Compound, Symmetry, Case, lab value, Method, Remark, Result
As2 Se3, Pnma, -, -, HSE06+D3, -, net moment 0.00 μB per atom
Sc2TiCo5B2, P4/mbm, -, -, r2SCAN, -, net moment 0.02 μB per atom
B15 Sb1 Se16, Cm, -, -, DD-RSH-CAM with spin-orbit coupling, -, computed band gap 1.38 eV
Br3 Cd1 Rb1, C2/c, (10-1) slab, -, r2SCAN+rVV10, -, adsorption energy of CO by the try's functional -0.228 eV
Bi8 In3 Mo1 Nb4 O28, P1, (1-12) slab, -, r2SCAN, may be polar, surface energy 0.75 J/m²
B-Nb2O5, C2/c, -, "Nb2O5 (orthorhombic, Pbam): band gap 3.5 eV", HSE06, -, computed least direct gap 4.22 eV
Ca1 Cu1 Ir1, Imma, -, -, r2SCAN, -, energy of formation -0.38 eV per atom
Y4ZrN5, I4/m, -, -, LDA, -, density 6.42 g/cm³; energy above competing phases 8 meV/atom; states at Fermi level 0.14 per eV per atom
Ir4 La1 Lu1, F-43m, -, -, r2SCAN, -, "spin polarisation of the current, negative for the minority spin 0.00 %; lowest plasma frequency of any direction 2.20 eV; highest plasma frequency of any direction 2.20 eV; resistivity times mean free path 31.0 10⁻¹⁶ Ω m²; resistivity times mean free path, along the best axis 31.0 10⁻¹⁶ Ω m²; resistivity times mean free path, along the worst axis 31.0 10⁻¹⁶ Ω m²"
Hf5 Zn3, P4/mmm, -, -, r2SCAN+rVV10, -, elongation of the equilibrium shape 1; flatness of the equilibrium shape 1.11; share of the equilibrium shape on its main form of face 31 %; mean surface energy of the equilibrium shape 2.20 J/m²; formation energy of a 5 nm particle 0.106 eV per atom; sphericity of the equilibrium shape 0.97
Ir1 Ta8, I4/mmm, -, -, r2SCAN, -, elongation of the equilibrium shape 1.01; flatness of the equilibrium shape 1; mean surface energy of the equilibrium shape 2.74 J/m²; formation energy of a 5 nm particle 0.161 eV per atom; sphericity of the equilibrium shape 0.95
ordered Hf0.25Ti0.75N, Pm-3m, S interstitial, -, r2SCAN, -, binding energy of one added S atom -5.81 eV; volume that one added S atom takes up 21.3 Å³; change of the cell's net moment with one S atom added 0.00 μB